iron gallium germanide (Fe3GaGe2) [P6/mmm] by DFT-r2SCAN => density of states within about 0.4 eV of the Fermi level 0.448 states/eV per atom, spin polarisation near the Fermi level -21.18 %, largest spin moment on one atom 2.284 μB
strontium silver rhodium fluoride (SrAg2RhF8) [P2/m], neutral silver monovacancy, cell size N_atoms = 36 by DFT-HSE06 => density of states within about 0.4 eV of the Fermi level 0.122 states/eV per atom, spin polarisation near the Fermi level -99.10 %, net spin moment of the cell 4 μB, largest spin moment on one atom 0.626 μB
hafnium zirconium carbide (Hf2ZrC3) [P-1] by r²SCAN+SOC => density of states within about 0.4 eV of the Fermi level 0.125 states/eV per atom
AuAl intermetallic [I4/mcm] by DFT-r2SCAN => density of states within about 0.4 eV of the Fermi level 0.259 states/eV per atom
Ru8PtRh3 intermetallic [C2], dopants far apart by rev-vdW-DF2 => density of states within about 0.4 eV of the Fermi level 1.026 states/eV per atom
vanadium tungsten selenide (VW3Se8) [Pmm2], neutral tungsten monovacancy (site 3 of 3), cell size N_atoms = 24 by DFT (LDA) => density of states within about 0.4 eV of the Fermi level 0.631 states/eV per atom, largest spin moment on one atom 0.002 μB
Pd9Cu2Zn intermetallic [P4/mmm], zinc-site aluminum, substituted fraction x = 1/4 by DFT-PBEsol => density of states within about 0.4 eV of the Fermi level 0.900 states/eV per atom
Cd4SnSTe2Se2 [C2/m] by DFT-PBEsol => density of states within about 0.4 eV of the Fermi level 0.158 states/eV per atom
niobium aluminum carbide (NbAlC) [P4/nmm], neutral aluminum monovacancy, cell size N_atoms = 48 by optB88-vdW => density of states within about 0.4 eV of the Fermi level 0.444 states/eV per atom
W2Cr2CN3 [P-6m2] by DFT-HSE06 => density of states within about 0.4 eV of the Fermi level 0.408 states/eV per atom, shear modulus (Hill average) 241.5 GPa, Young's modulus (Hill average) 600.2 GPa, elastic constant C11 734.5 GPa, elastic constant C12 176.3 GPa, elastic constant C13 198.5 GPa
Y3AlN [Pm-3m], In substituting for Al, 1 in 8 by DFT-r2SCAN => density of states within about 0.4 eV of the Fermi level 0.378 states/eV per atom
LaPtAuAl5 intermetallic [Imm2] by DFT-r2SCAN => density of states within about 0.4 eV of the Fermi level 0.282 states/eV per atom